First-principles data

MACE-MPA-0 (machine-learned potential) gives MnFe3Co3Pt (Pmm2) (+1.6% biaxial strain in the (010) plane) an energy relative to the unstrained cell of 6.235 meV/atom and a mean in-plane stress, positive in tension of 4.881 GPa.

HSE06 predicts that Cd4Sn2Se3Te3 (Cm, no. 8) has a mean distance from the Sn site to its 4 nearest neighbours of 3.007 Å.